{"compound": "orthorhombic AsGa₂P", "space_group": "Pca2₁", "method": "r2SCAN", "volume [Å³/atom]": 19.9}
{"compound": "monoclinic BiCu₄In₃SbSn₃", "space_group": "Pm", "method": "HSEsol", "remark": "doubtful: it includes the strain energy of another functional's geometry", "energy of mixing from Cu4In3Sn3Sb2 and Cu4In3Sn3Bi2 in the R3m structure [meV/atom]": -0.733}